{"compound": "an O vacancy with added 2 H near the interface of amorphous Al2O3 on β-Ga2O3(-201)", "system": "3.1 Å into the amorphous Al2O3 from interface 1", "method": "HISS", "remark": "one site in one model; one charge is only metastable; the passivant doesn't stay bonded at the defect; its depth differs with its charge; the same calculation in HSE06 missed its lab check", "ε(+4/+3) above the β-Ga2O3 valence band maximum [eV]": 5.75}
{"compound": "C on O's site near the interface of amorphous SiO2 on β-Ga2O3(-201)", "system": "3.2 Å into the β-Ga2O3 from interface 1", "method": "TASK", "remark": "one site in one model; a metastable level in HSE06; the same calculation in HSE06 missed its lab check", "ε(+1/0) above the β-Ga2O3 valence band maximum [eV]": 1.80, "ε(0/-1) above the β-Ga2O3 valence band maximum [eV]": 1.70, "ε(-1/-2) above the β-Ga2O3 valence band maximum [eV]": 1.63}